Calculated properties

Q: What does r²SCAN give for HfZnAsN in Pmmn?
A: The ρ_calc is 7.96 g/cm3 and the cohesive energy Ec is 4.93 eV per atom.

Q: What does r²SCAN give for VNi₁₂AuZn₂ in I4/mmm?
A: The ρ_calc is 9.95 g/cm3, the decomposition energy (negative if stable) is 50 meV atom⁻¹, the cohesive energy Ec is 4.27 eV per atom and the electronic density of states at the Fermi level N(EF) is 0.73 per eV per atom.

Q: What does r2SCAN+rVV10 give for α-PbO2-type GeO2 in Pbcn?
A: The ρ_calc is 6.38 g/cm3, the decomposition energy (negative if stable) is 33 meV atom⁻¹ and the cohesive energy Ec is 5.12 eV per atom.
In the lab, GeO2 (rutile, P42/mnm) shows a cohesive energy of 340.9 kcal/mol. In the lab, GeO2 (tetragonal, P42/mnm) shows a density of 6.24 g/cm³.

Q: What does r²SCAN give for PdAl2 in Fm-3m?
A: The ρ_calc is 5.19 g/cm3, the cohesive energy Ec is 4.40 eV per atom and the electronic density of states at the Fermi level N(EF) is 0.367 per eV per atom.

Q: What does r²SCAN give for HfTi₃O₈ in P2₁?
A: The ρ_calc is 5.52 g/cm3, the decomposition energy (negative if stable) is 32 meV atom⁻¹ and the cohesive energy Ec is 7.01 eV per atom.

Q: What does r²SCAN give for AlO(OH) in Cm?
A: The ρ_calc is 3.03 g/cm3, the decomposition energy (negative if stable) is 45 meV atom⁻¹ and the cohesive energy Ec is 5.36 eV per atom.
Measurements on AlO(OH) (phase not stated) find a density of 3.01 g/cm³.

Q: What does r2SCAN+U give for SrLaCrO4 in I4mm?
A: The ρ_calc is 6.11 g/cm3 and the decomposition energy (negative if stable) is -21 meV atom⁻¹.

Task: estimate the r²SCAN result for Nb₄W₂AgBi in Cmcm.
Answer: ρ_calc 11.22 g/cm3, cohesive energy Ec 5.76 eV per atom and electronic density of states at the Fermi level N(EF) 0.87 per eV per atom

Q: What does r2SCAN+rVV10 give for Sc₃Zr₆Ga₂Ge₆Te in Pnma?
A: The ρ_calc is 6.59 g/cm3, the decomposition energy (negative if stable) is 86 meV atom⁻¹, the cohesive energy Ec is 5.41 eV per atom and the electronic density of states at the Fermi level N(EF) is 0.41 per eV per atom.

Task: estimate the r2SCAN+U result for Be₂NiMnAl₂O₈ in P2₁/m.
Answer: ρ_calc 4.36 g/cm3 and decomposition energy (negative if stable) 24 meV atom⁻¹

Q: What does r2SCAN+rVV10 give for ε-Zn(OH)₂?
A: The ρ_calc is 3.21 g/cm3 and the cohesive energy Ec is 3.71 eV per atom.
When it is measured, the density is 3.053 g/cm³ (ε).

Task: estimate the r²SCAN result for Zr2CN in Fd-3m.
Answer: ρ_calc 6.88 g/cm3, decomposition energy (negative if stable) 8 meV atom⁻¹, cohesive energy Ec 7.47 eV per atom and electronic density of states at the Fermi level N(EF) 0.25 per eV per atom

Task: estimate the r²SCAN result for Mg₁₅Te₄Se₁₁ in P3̄m1.
Answer: ρ_calc 4.39 g/cm3, decomposition energy (negative if stable) 53 meV atom⁻¹ and cohesive energy Ec 3.39 eV per atom

Q: What does GGA-PBEsol give for LuAl₂₆B₅₄ in R3̄m?
A: The ρ_calc is 3.50 g/cm3, the decomposition energy (negative if stable) is 16 meV atom⁻¹ and the electronic density of states at the Fermi level N(EF) is 0.13 per eV per atom.

Task: estimate the r²SCAN result for SrBe3O4 in P6322.
Answer: ρ_calc 3.64 g/cm3, decomposition energy (negative if stable) -10 meV atom⁻¹ and cohesive energy Ec 6.04 eV per atom

Q: What does r²SCAN give for ThW6S8 in R-3?
A: The ρ_calc is 9.58 g/cm3, the decomposition energy (negative if stable) is 147 meV atom⁻¹ and the cohesive energy Ec is 6.02 eV per atom.

Task: estimate the r²SCAN result for Sc₄GaS₂ in Cmcm.
Answer: ρ_calc 3.80 g/cm3, decomposition energy (negative if stable) 3 meV atom⁻¹, cohesive energy Ec 5.00 eV per atom and electronic density of states at the Fermi level N(EF) 0.63 per eV per atom

Task: estimate the r²SCAN result for Ba₅Nb₂O₉(O₂) in C2/c.
Answer: ρ_calc 5.97 g/cm3 and cohesive energy Ec 5.99 eV per atom

Q: What does r2SCAN+rVV10 give for NaSc12Zr9S24 in P-62m?
A: The ρ_calc is 4.09 g/cm3, the decomposition energy (negative if stable) is 107 meV atom⁻¹, the cohesive energy Ec is 5.88 eV per atom and the electronic density of states at the Fermi level N(EF) is 0.44 per eV per atom.

Q: What does r2SCAN+rVV10 give for A-type Gd₂O₃?
A: The ρ_calc is 8.58 g/cm3, the decomposition energy (negative if stable) is 14 meV atom⁻¹ and the cohesive energy Ec is 7.17 eV per atom.
Measurements on Gd2O3 (cubic D5_3, Ia-3) find a density of 7.407 g/cm³.

Task: estimate the r²SCAN result for CoNi₁₂Ga₂Sb in P4/mmm.
Answer: ρ_calc 9.36 g/cm3, decomposition energy (negative if stable) 25 meV atom⁻¹, cohesive energy Ec 4.45 eV per atom and electronic density of states at the Fermi level N(EF) 0.85 per eV per atom

Q: What does r2SCAN+rVV10 give for SnTe in R3m?
A: The ρ_calc is 6.40 g/cm3, the decomposition energy (negative if stable) is -40 meV atom⁻¹ and the cohesive energy Ec is 3.27 eV per atom.
In the lab, SnTe (Fm-3m) shows a density of 6.445 g/cm³ (single crystal, 300 K) and a cohesive energy of 568 kJ/mol (heats of formation).

Q: What does r²SCAN give for Ag6Re2O8TeSe in P21?
A: The ρ_calc is 5.81 g/cm3, the decomposition energy (negative if stable) is 60 meV atom⁻¹ and the cohesive energy Ec is 4.22 eV per atom.

Task: estimate the r2SCAN+U result for CaMnGeO₄ in P2₁/c.
Answer: ρ_calc 4.30 g/cm3 and decomposition energy (negative if stable) 57 meV atom⁻¹

Q: What does r²SCAN give for Mg₂TiSnO₆ in R3?
A: The ρ_calc is 4.80 g/cm3, the decomposition energy (negative if stable) is 32 meV atom⁻¹ and the cohesive energy Ec is 5.59 eV per atom.

Task: estimate the r2SCAN+rVV10 result for CsPS₄ in C222₁.
Answer: ρ_calc 2.78 g/cm3, decomposition energy (negative if stable) 17 meV atom⁻¹ and cohesive energy Ec 3.46 eV per atom

Q: What does r2SCAN+U+rVV10 give for RbBa₁₆V₇I₄₈ in P1̄?
A: The ρ_calc is 5.03 g/cm3, the decomposition energy (negative if stable) is 27 meV atom⁻¹ and the electronic density of states at the Fermi level N(EF) is 0.26 per eV per atom.

Q: What does r²SCAN give for LiLa₅Si₄ON₁₀ in P1?
A: The ρ_calc is 5.60 g/cm3, the decomposition energy (negative if stable) is -18 meV atom⁻¹ and the cohesive energy Ec is 6.02 eV per atom.

Task: estimate the r²SCAN result for Ir₁₅O₂ in P3̄.
Answer: ρ_calc 19.46 g/cm3, decomposition energy (negative if stable) 292 meV atom⁻¹, cohesive energy Ec 6.50 eV per atom and electronic density of states at the Fermi level N(EF) 0.72 per eV per atom

Q: What does r²SCAN give for CoNi₃Pt₂ in P3̄m1?
A: The ρ_calc is 13.75 g/cm3, the decomposition energy (negative if stable) is 96 meV atom⁻¹, the cohesive energy Ec is 5.02 eV per atom and the electronic density of states at the Fermi level N(EF) is 0.84 per eV per atom.

Task: estimate the r²SCAN result for Na₂SrO₂ in P3̄m1.
Answer: ρ_calc 3.67 g/cm3, decomposition energy (negative if stable) 16 meV atom⁻¹ and cohesive energy Ec 3.92 eV per atom

Q: What does r²SCAN give for Ag₁₂Ge₆OS₁₂ in P1?
A: The ρ_calc is 5.28 g/cm3, the decomposition energy (negative if stable) is 26 meV atom⁻¹ and the cohesive energy Ec is 3.39 eV per atom.